Simulation summary

1. monoclinic Sb6S4Te5 (space group Cm, monoclinic): PET-MAD-S 1.6+D3(BJ) (machine-learned potential) shear modulus (Hill average) 14.32 GPa, Young's modulus (Hill average) 36.64 GPa, Poisson's ratio (Hill average) 0.279
2. (010) monoclinic Sn4Cu2Ni surface (space group C2/m, monoclinic), 6.2 Å film: r²SCAN+rVV10 surface energy 1.13 J/m²